Simulation summary

monoclinic Sr3MoO6 (P2_1/c, monoclinic) / HSE / enthalpy of formation -2.6 eV per atom
NiAs-type ScTe (P63/mmc) / Ziman's formula (on r2SCAN's electron-phonon coupling, with PBEsol's spin-orbit correction) / phonon-limited TCR at 300 K (r2SCAN, including any SOC correction) 0.359 % per K